Formula & Symmetry & System & Theory & Remark & Result \\
\hline
orthorhombic Hf2 K1 O6 Sc1 & Pmm2 & - & GGA-PBEsol & - & volume 13.6 Å³ per atom \\
tetragonal Al1 Ca2 O6 Ta1 & P4/mmm & - & GGA-PBE & doubtful: it includes the strain energy of another functional's geometry & formation energy -3.00 eV per atom \\
monoclinic H12 N6 Ni1 O4 & C2/m & uniaxial strain ∥ [010]: +3.6% & DFT-LDA & - & net magnetic moment 0.09 μB per atom \\
Au4SnSb & R3 & - & r²SCAN & - & density of states within about 0.2 eV of the Fermi level 0.374 states/eV per atom \\